First-principles data

defective α-AlF<sub>3</sub>(01-12) surface with one AlF<sub>3</sub> added as an ad-unit, ligand transfer F* + Al(C2H5)3 → C2H5* + AlF(C2H5)2, which hands C2H5 to the added Al atom (originally bonded to 5 F), 1.92 nm² cell
functional: r2SCAN+rVV10
length of the new C-Al bond in the product: 1.92 Å